Computed values

| Crystal | Space group | Theory | Remark | Result |
|---|---|---|---|---|
| MgO6Si2V | C2/c | HSE | - | highest V on-site moment magnitude within atom-centered spheres 2.27 μB |
| Al3La9O2 | P-3m1 | r²SCAN | - | ε1 at 633 nm -9.3; imaginary part of the dielectric function at 633 nm 20 |
| MgNb4Ir5 | P4/mmm | r²SCAN | - | reflectance at 450 nm 59 %; reflectance at 550 nm 58 %; reflectance at 633 nm 53 %; reflectance at 650 nm 52 % |
| O2RbYb | R-3m | r2SCAN shifted to the HSE06 gap | - | static refractive index n(0) 1.75; electronic dielectric constant 3.06; n(589 nm) 1.77; optical anisotropy Δn in the long-wavelength limit 0.066; birefringence at a wavelength of 589 nm 0.071; Abbe number Vd 62 |
| Al5As3S3 | Pmm2 | r²SCAN | - | me*[100] 0.22 m₀; effective mass of electrons along the crystallographic c axis 0.60 m₀; effective mass of electrons along the crystallographic b axis 0.66 m₀ |
| K3Ni2O6Pa | C2/m | r2SCAN+U | - | net magnetization 0.3 Bohr magnetons per atom |
| Sc2MgAu6 | C2/m | r²SCAN | - | density of states at the Fermi energy including spin-orbit interaction 0.45 per eV per atom |
| Ca2GaIn3 | Pmm2 | r²SCAN | - | g(EF) 0.42 per eV per atom |
| LaMo2O9Sb | C2/c | HSE | - | calculated minimum direct energy gap 4.37 eV; calculated band-gap energy (incl. SOC) 4.31 eV; calculated minimum direct band gap with spin-orbit coupling 4.36 eV |
| rubidium (Rb) | Fddd | r²SCAN | - | closest Rb–Rb contact distance 4.62 Å |
| F7Pd2Rb3 | I4/mmm | HSE | - | calculated minimum direct energy gap 3.96 eV |
| Ba7Sr5 | C2/m | r²SCAN | metallic, and in good metals electrons carry most of the heat | Pugh's ductility index (B/G) 1.63; longitudinal sound velocity vL 2.31 km s⁻¹; transverse speed of sound 1.34 km s⁻¹; vm 1.49 km s⁻¹; Debye characteristic temperature 113 K; minimum lattice thermal conductivity 0.18 W/m-K |
| PdPtSn | P21/m | r²SCAN | - | first-neighbor distance r(Pd–Sn) 2.64 Å; first-neighbor distance r(Pt–Sn) 2.71 Å |
| Cr2FeV3 | P4/mmm | r²SCAN | - | reflectance at 450 nm 58 %; reflectance at 550 nm 53 %; reflectance at 633 nm 53 %; reflectance at 650 nm 53 % |
| Al8Au3Y3 | C2/m | r²SCAN | - | 4d-projected electron count per Y site in the occupied bands 2.3; normalized first moment of the occupied Y 4d projected density of states about EF -2.47 eV; 5d-projected electron count per Au site in the occupied bands 9.5; normalized first moment of the occupied Au 5d projected density of states about EF -5.82 eV; 3p-projected electron count per Al site in the occupied bands 2.3; normalized first moment of the occupied Al 3p projected density of states about EF -3.59 eV |
| Li4YNp3Se8 | R-3m | r2SCAN shifted to the HSE06 gap | - | no(589 nm) 3.27; real part of the refractive index for E ∥ c at 589 nm 2.60 |
| O9Ru2ScSr3 | P21/c | r²SCAN | - | V/N 12 Å3/atom |
| C9H20Br5N | I-4 | r2SCAN + spin-orbit coupling | - | magnitude of the valence-band spin splitting 8 meV; valence-band spin-splitting strength αv 0.09 eV Å; energy separation of the spin-split conduction bands 0.00 meV |
| BaSe3Ta | P21/c | r2SCAN+rVV10 | - | magnitude of CQ(Ta) 974 MHz; highest ν_NQR(Ta) 193 MHz |
| AlRb3S3 | C2/m | r2SCAN+rVV10 | - | first-neighbor distance r(Al–S) 2.23 Å; first-neighbor distance r(Rb–S) 3.19 Å |
| CrMnNi2 | I4/mmm | r²SCAN | - | mean Bader charge on chromium atoms 0.65 e; mean Bader charge on manganese atoms 0.43 e; mean Bader charge on nickel atoms -0.54 e |
| GaSe5Y6 | C2/m | r²SCAN | - | elastic stiffness constant C44 63.2 GPa; elastic stiffness constant C55 63.5 GPa; elastic stiffness constant C66 47.5 GPa; elastic stiffness constant C15 -21.2 GPa; elastic stiffness constant C25 21.1 GPa; elastic stiffness constant C35 0.5 GPa |
| ClH4P | P4/nmm | r2SCAN+rVV10 shifted to the HSE06 gap | - | no(589 nm) 1.88; real part of the refractive index for E ∥ c at 589 nm 1.91 |
| Na2Si2S5 | Cmcm | r²SCAN | - | effective mass of electrons along the crystallographic c axis 0.61 m₀; me*[100] 2.0 m₀; effective mass of electrons along the crystallographic b axis 2.1 m₀ |
| Te4Zr3 | C2/m | r2SCAN+rVV10 | - | heat of formation -1.1 eV/atom |
| AlPdZnZr | F-43m | r²SCAN | - | elastic stiffness constant C11 162 GPa; elastic stiffness constant C12 128 GPa; elastic stiffness constant C44 57.8 GPa |
| Ca2Ir3RuSi4 | P-4m2 | r²SCAN | - | 4d-projected electron count per Ru site in the occupied bands 7.7; normalized first moment of the occupied Ru 4d projected density of states about EF -2.38 eV; 5d-projected electron count per Ir site in the occupied bands 8.3; normalized first moment of the occupied Ir 5d projected density of states about EF -3.36 eV; 3p-projected electron count per Si site in the occupied bands 2.9; normalized first moment of the occupied Si 3p projected density of states about EF -4.11 eV |
| K3PaSe8 | I-42m | r2SCAN+rVV10 | - | V/N 31 Å3/atom |
| EuF8Na2Sr | I-4m2 | r²SCAN | - | first-neighbor distance r(Eu–F) 2.26 Å; first-neighbor distance r(Na–F) 2.43 Å; first-neighbor distance r(Sr–F) 2.46 Å |
| Mn2NiO24P6Ti3 | R3 | r2SCAN+U | - | VB effective density of states at room temperature 6.1e+20 per cm³; VB1–VB2 splitting in the spin channel of the VBM 0.00 eV; absolute energy difference between the majority- and minority-spin VBMs 0.25 eV |
| CaO6Ru2Sr | Pmc21 | r²SCAN | - | zz component of the Sr electric-field-gradient tensor in its principal axis system 4.39 ×10²¹ V/m²; asymmetry parameter of the electric field gradient at Sr 0.92; magnitude of CQ(Sr) 32.3 MHz; highest ν_NQR(Sr) 5.00 MHz; zz component of the Ca electric-field-gradient tensor in its principal axis system -1.92 ×10²¹ V/m²; asymmetry parameter of the electric field gradient at Ca 0.58 |
| LaO12Sb5 | R-3m | r²SCAN | - | bulk modulus K 95 GPa |